PBEsol+DMFT predicts that tetragonal Au4Sc3Ti [P4/mmm, no. 123] (constrained to the Sc3TiIr4 lattice) has a largest lasting moment of a d shell in the paramagnet of 0.429 μB, a largest instantaneous moment of a d shell of 1.727 μB and a mass enhancement of the quasiparticles of 1.151. PBEsol+DMFT predicts that B2 W0.5Mo0.5 has a largest lasting moment of a d shell in the paramagnet of 0.083 μB, a largest instantaneous moment of a d shell of 1.714 μB and a mass enhancement of the quasiparticles of 1.056.